First-principles data

According to DFT-LDA, tetragonal ordered Ge₀.₅Si₀.₅C in P4̄m2 (-0.75% (001) biaxial strain) has a directionally averaged hole effective mass (harmonic mean) of 0.426 mₑ, a strain energy per atom of 1.681 meV/atom and an average in-plane stress (tensile positive) of -3.104 GPa.
According to r²SCAN, rhombohedral silver(I) metaphosphate in R3m (remark: doubtful) has a directionally averaged hole effective mass (harmonic mean) of 3.171 mₑ.
According to PBE+D3(BJ), monoclinic ordered Bi₂Se₁.₅Te₁.₅ in Pm (remark: doubtful) has a directionally averaged hole effective mass (harmonic mean) of 0.365 mₑ.
At the GGA-PBEsol level, MgSiO3 in C2/m (+1.5% uniaxial strain along [010]) shows a directionally averaged hole effective mass (harmonic mean) of 2.598 mₑ, a strain energy per atom of 2.082 meV/atom and a uniaxial stress (tension positive) of 4.355 GPa.
According to GGA-PBE, rhombohedral Sc₃AlO₆ in R3 (remark: doubtful) has a directionally averaged hole effective mass (harmonic mean) of 1.335 mₑ.
At the GGA-PBE level, hexagonal BeLu₂P₂S in P6̄m2 shows a directionally averaged hole effective mass (harmonic mean) of 0.398 mₑ.
According to r²SCAN, InF3 in Pm-3m (-3.6% biaxial strain in the (001) plane) (remark: doubtful) has a directionally averaged hole effective mass (harmonic mean) of 0.885 mₑ.
At the rev-vdW-DF2 level, WCrO6 in P21/m (+2% biaxial strain in the (001) plane) shows a directionally averaged hole effective mass (harmonic mean) of 1.907 mₑ, a strain energy per atom of 5.191 meV/atom and an average in-plane stress (tensile positive) of 3.430 GPa.
According to GGA-PBEsol, hexagonal LaH₂F in P6/mmm (remark: doubtful) has a directionally averaged hole effective mass (harmonic mean) of 0.357 mₑ.
At the r²SCAN level, InScB2S6 in R-3 shows a directionally averaged hole effective mass (harmonic mean) of 0.661 mₑ.
According to rev-vdW-DF2, MoSeTe in P-6m2 (remark: doubtful) has a directionally averaged hole effective mass (harmonic mean) of 0.910 mₑ.
According to GGA-PBE, Li2InScO4 in P-3m1 (remark: doubtful) has a directionally averaged hole effective mass (harmonic mean) of 1.523 mₑ.